ordered Ga0.875Al0.125As [No. 216], Rh_Ga, ordered alloy, Wyckoff position 4a, coordinated by 4 As at an average distance of 2.46 Å
functional: r2SCAN meta-GGA
remark: the spin is unsure
m_loc(Rh), q = -1, PAW-sphere projection: 0.47 Bohr magnetons
m_loc(Rh), q = -2, PAW-sphere projection: 0.97 Bohr magnetons